Computed values

| Formula | Space group | Method | net spin moment [Bohr magnetons per atom] |
|---|---|---|---|
| trigonal Cr₂MnP₃ | P3̄m1 | LDA | 0.00 |
| cubic GdIn | Pm3̄m | r2SCAN | 3.74 |